Calculated properties

[r2SCAN+rVV10] 4H-SiC(0001) slab with one H atom bonded to each top-layer Si atom, surface Si atom (bonded to 3 C, and to F of the adsorbate; 0.1 Å below the adsorbate-free surface's top heavy atom) beside reacted F2 (split into F (on Si) and HF (with H from the slab, with no bond to the surface)), surface concentration Γ = 1.02 nm⁻² (remark: other products may be lower): r(Si-C) = 1.86 Å, silicon–fluorine bond distance to the adsorbate = 1.62 Å
[r2SCAN meta-GGA] monoclinic HfO2 (P21/c), Zr on Hf's site next to interstitial Li, charge +1 (remark: such values missed their lab check): initial-state O 1s core-level binding energy shift relative to the pristine crystal for an atom 4.8 Å from the defect center = 0.29 eV, initial-state O 1s core-level binding energy shift relative to the pristine crystal for an atom 5.1 Å from the defect center = 0.33 eV
[rev-vdW-DF2] HCl(ads) → Cl(ads) + H(ads) on Ru(0001) with 6.9 Cl atoms per nm² preadsorbed, supercell area of 1.02 nm² (remark: the saddle is mainly another motion than the bond's breaking): Cl-H bond length in the transition state (breaking bond) = 1.37 Å, TS imaginary mode frequency with a frozen slab (absolute value) = 308 cm-1, q_Bader(ads) at the TS = -0.02 e, ZPE correction to Ea,fwd = -0.07 eV
[r2SCAN meta-GGA] 4H-SiC (P63mc) with V on 2.78% of the Si sites (1.3×10²¹ cm⁻³), periodic array of neutral dopants, site beside 4 C (quasi-cubic), at the undoped r2SCAN lattice, site symmetry m, no spin-orbit coupling (remark: not checked against measurements; another form is close in energy, and other methods may prefer it): calculated mean energy of the lowest majority-spin impurity band in the gap above the valence band edge = 1.17 eV, calculated lower band edge of the lowest impurity band in the majority-spin channel inside the gap, above the valence-band top = 1.08 eV, calculated EIB,top − E_VBM for the lowest majority-spin in-gap impurity band = 1.29 eV, occupancy f of the lowest majority-spin impurity band (IB) in the gap = 100 %, V site-projected fraction of the lowest majority-channel impurity band in the gap = 82 %, V neighbor projection of the lowest majority-spin in-gap impurity band = 4 %